Computed values

## Mg4Ag4SbAs3 (space group P-43m)
DFT (PBEsol) results
calculated density: 5.897 g cm⁻³
mean nearest-neighbor separation: 2.698 Å
lattice constant a: 6.270 Å
mean separation ⟨d⟩ between antimony and its 4 closest neighbors: 2.767 Å
mean separation ⟨d⟩ between arsenic and its 4 closest neighbors: 2.698 Å

## C (space group Fd-3m), +0.8% uniaxial strain along [001]
DFT (PBEsol) results
calculated density: 3.524 g cm⁻³
mean nearest-neighbor separation: 1.543 Å
d_min(C–first shell): 1.543 Å
maximum first-shell bond length around carbon: 1.543 Å
mean lateral strain ε_lat: -0.090 %
experiment: unstrained C (diamond, Fd-3m): density = 3.513 g/cm³ (293 K, gem quality)

## cubic Lu-Zn-Sn compound LuZnSn (space group #216)
DFT (PBEsol) results
calculated density: 8.969 g cm⁻³
mean nearest-neighbor separation: 2.784 Å
lattice constant a: 6.431 Å
average of the 8 shortest interatomic distances from the Zn site: 2.784 Å

## trigonal indium aluminum arsenide In2AlAs3 (space group #164)
DFT (PBEsol) results
calculated density: 6.306 g cm⁻³
mean nearest-neighbor separation: 2.727 Å
lattice constant a: 3.916 Å
length of lattice vector c: 9.545 Å
average of the 6 shortest interatomic distances from the As site: 2.767 Å

## monoclinic magnesium bismuth antimonide Mg6Bi3Sb (space group #8)
DFT (PBEsol) results
calculated density: 5.484 g cm⁻³
mean nearest-neighbor separation: 2.920 Å
lattice constant a: 16.64 Å
cell length b: 4.637 Å
length of lattice vector c: 8.000 Å
lattice angle β of the conventional cell: 118.7 degrees

## chalcopyrite CuGaTe2 (space group I-42d)
DFT (PBEsol) results
calculated density: 6.015 g cm⁻³
mean nearest-neighbor separation: 2.568 Å
lattice constant a: 5.989 Å
length of lattice vector c: 11.96 Å
average of the 4 shortest interatomic distances from the Te site: 2.593 Å
experiment: density = 5.99 g/cm³ (chalcopyrite), a = 6.013, c = 11.93 Å (chalcopyrite, 298 K)

## InScAl2N4 (space group R-3m)
DFT (PBEsol) results
calculated density: 5.549 g cm⁻³
mean nearest-neighbor separation: 2.124 Å
lattice constant a: 3.054 Å
length of lattice vector c: 29.99 Å
average of the 6 shortest interatomic distances from the In site: 2.283 Å

## HfTaNbN3 (space group I4mm)
DFT (r2SCAN) results
calculated density: 12.35 g cm⁻³
mean nearest-neighbor separation: 2.173 Å
lattice constant a: 3.133 Å
length of lattice vector c: 13.54 Å
average of the 6 shortest interatomic distances from the Ta site: 2.254 Å